{"formula": "zinc-blende cadmium telluride", "case": "point defect v_Te^0, 32-atom cell, Te-rich", "xc": "PBE+D4", "remark": "doubtful: it includes the strain energy of another functional's geometry", "defect formation energy [eV]": 2.55}